First-principles data

r2SCAN+rVV10 run on C2/c CaAl4O7(11-1) on F-43m CdTe(110) finished: work of separation per unit area = 0.508 J m⁻², shortest film–substrate distance = 2.19 Å, interface dipole potential = 0.514 eV
r2SCAN+rVV10 run on tetragonal YSi2(001)/tetragonal LaCuOSe(101), lattice match 3 (remark: this method failed a lab check: work of separation) finished: work of separation per unit area = 1.27 J m⁻²
r2SCAN+rVV10 run on P63/mmc MnAs(10-10) on F-43m BP(110) (remark: this method failed a lab check: work of separation) finished: work of separation per unit area = 1.32 J m⁻²
r2SCAN+rVV10 run on hexagonal MgTe(10-10)/cubic CaTe(100) finished: work of separation per unit area = 0.373 J m⁻², shortest film–substrate distance = 2.97 Å, interface dipole potential = 1.22 eV
r2SCAN+rVV10 run on hexagonal Co(0001)/hexagonal WN(0001) finished: work of separation per unit area = 5.77 J m⁻², shortest film–substrate distance = 2.41 Å, work function of Co minus that of WN = -0.201 eV
r2SCAN+rVV10 run on trigonal HfS2(0001)/rhombohedral RbPrSe2(10-14) finished: work of separation per unit area = 0.321 J m⁻², shortest film–substrate distance = 3.40 Å, interface dipole potential = 0.576 eV
r2SCAN+rVV10 run on orthorhombic Bi2TeO6(010)/tetragonal Cu2WS4(001) finished: work of separation per unit area = 0.336 J m⁻², shortest film–substrate distance = 3.01 Å, interface dipole potential = 0.766 eV
r2SCAN+rVV10 run on hexagonal Re(0001)/cubic SrN2O6(111) (remark: this method failed a lab check: work of separation) finished: work of separation per unit area = 2.15 J m⁻²
r2SCAN+rVV10 run on cubic GaP(110)/tetragonal PdS(110) finished: work of separation per unit area = 0.958 J m⁻², shortest film–substrate distance = 2.11 Å, interface dipole potential = -0.708 eV
r2SCAN+rVV10 run on cubic Li2Te(110)/tetragonal CuGaSe2(110) finished: work of separation per unit area = 0.365 J m⁻², shortest film–substrate distance = 2.70 Å, interface dipole potential = -0.717 eV
r2SCAN+rVV10 run on rhombohedral RbErO2(0001)/tetragonal AgAlSe2(103), lattice match 3 finished: work of separation per unit area = 0.319 J m⁻², shortest film–substrate distance = 3.40 Å, interface dipole potential = -3.40 eV
r2SCAN+rVV10 run on Cmce Bi2TeO6(010) on F-43m BeSe(110) finished: work of separation per unit area = 1.28 J m⁻², shortest film–substrate distance = 1.52 Å, interface dipole potential = -1.04 eV
r2SCAN+rVV10 run on P63/mmc Al5C3N(0001) on P63/mmc BN(0001) finished: work of separation per unit area = 0.373 J m⁻², shortest film–substrate distance = 3.41 Å, interface dipole potential = 0.355 eV
r2SCAN+rVV10 run on hexagonal Zr(10-11)/cubic CaS(100), lattice match 2 (remark: this method failed a lab check: work of separation) finished: work of separation per unit area = 1.15 J m⁻²
r2SCAN+rVV10 run on orthorhombic AuSn4(010)/monoclinic Pt3Si(110) finished: work of separation per unit area = 1.99 J m⁻², shortest film–substrate distance = 2.65 Å, work function of AuSn4 minus that of Pt3Si = -1.09 eV
r2SCAN+rVV10 run on cubic LiZnN(110)/cubic Cu2O(110) finished: work of separation per unit area = 1.75 J m⁻², shortest film–substrate distance = 1.82 Å, interface dipole potential = -0.622 eV
r2SCAN+rVV10 run on P21/m Ta2Se3(10-1) on Fm-3m HfO2(110) (remark: this method failed a lab check: work of separation) finished: work of separation per unit area = 0.808 J m⁻²
r2SCAN+rVV10 run on rhombohedral Sb2Te2Se(0001)/cubic HfO2(111) finished: work of separation per unit area = 0.312 J m⁻², shortest film–substrate distance = 3.30 Å, interface dipole potential = -0.105 eV
r2SCAN+rVV10 run on P63/mcm Ti5Si3(0001) on Pmn21 Cu3PSe4(010) (remark: this method failed a lab check: work of separation) finished: work of separation per unit area = 3.09 J m⁻²
r2SCAN+rVV10 run on cubic Rh(110)/rhombohedral TiNb3O6(10-11) (remark: this method failed a lab check: work of separation) finished: work of separation per unit area = 1.75 J m⁻²
r2SCAN+rVV10 run on tetragonal CuPN2(100)/rhombohedral KNdTe2(0001) finished: work of separation per unit area = 0.434 J m⁻², shortest film–substrate distance = 2.58 Å, interface dipole potential = 3.19 eV
r2SCAN+rVV10 run on trigonal La2O3(0001)/GaSe(0001) [P-6m2] finished: work of separation per unit area = 0.406 J m⁻², shortest film–substrate distance = 3.49 Å, interface dipole potential = 0.231 eV
r2SCAN+rVV10 run on orthorhombic WP2(010)/cubic ScNi2(100) finished: work of separation per unit area = 4.03 J m⁻², shortest film–substrate distance = 2.06 Å, work function of WP2 minus that of ScNi2 = 1.20 eV
r2SCAN+rVV10 run on cubic Xe(111)/rhombohedral Al4C3(0001) finished: work of separation per unit area = 0.186 J m⁻², shortest film–substrate distance = 3.73 Å, interface dipole potential = -0.220 eV
r2SCAN+rVV10 run on cubic Na(100)/cubic VTc(100), lattice match 2 finished: work of separation per unit area = 1.17 J m⁻², shortest film–substrate distance = 3.05 Å, work function of Na minus that of VTc = -1.26 eV
r2SCAN+rVV10 run on R-3c Zr3O(0001) on Pm-3n V3Si(111) finished: work of separation per unit area = 4.39 J m⁻², shortest film–substrate distance = 2.61 Å, work function of Zr3O minus that of V3Si = 0.281 eV
r2SCAN+rVV10 run on cubic Y2C3(100)/hexagonal Mg(0001) finished: work of separation per unit area = 1.23 J m⁻², shortest film–substrate distance = 2.12 Å, work function of Y2C3 minus that of Mg = -0.866 eV
r2SCAN+rVV10 run on tetragonal Cu2ZnGeS4(001)/orthorhombic La3TaO7(100) finished: work of separation per unit area = 1.20 J m⁻², shortest film–substrate distance = 1.92 Å, interface dipole potential = 3.18 eV
r2SCAN+rVV10 run on orthorhombic Sr2In2O5(100)/cubic Si(100) finished: work of separation per unit area = 2.71 J m⁻², shortest film–substrate distance = 1.63 Å, interface dipole potential = -1.14 eV
r2SCAN+rVV10 run on Fm-3m Pt(100) on Fd-3m MgIn2S4(100) (remark: this method failed a lab check: work of separation) finished: work of separation per unit area = 2.25 J m⁻²
r2SCAN+rVV10 run on Re(0001) on W2C(111) finished: interface separation energy = 4.14 J m⁻², W_adh (upper limit 2 × metal surface energy) = 4.14 J m⁻², equilibrium contact angle = 73.0 °, interface distance d_int = 1.68 Å
r2SCAN+rVV10 run on orthorhombic LaAsTe(001)/rhombohedral CuAlO2(01-12) finished: work of separation per unit area = 0.659 J m⁻², shortest film–substrate distance = 2.66 Å, interface dipole potential = 0.294 eV